{"compound": "rhombohedral B₂AsSb", "space_group": "#160", "system": "+2.4% biaxial strain in the (0001) plane, other dimensions held", "method": "DFT-PBEsol", "E_strain [meV/atom]": 16.51, "mean in-plane normal stress in the tension-positive convention [GPa]": 6.665}
{"compound": "rhombohedral Sc₂S₃", "space_group": "#167", "system": "-0.8% biaxial strain in the (11-20) plane", "method": "DFT-PBEsol", "E_strain [meV/atom]": 1.009, "mean in-plane normal stress in the tension-positive convention [GPa]": -0.985}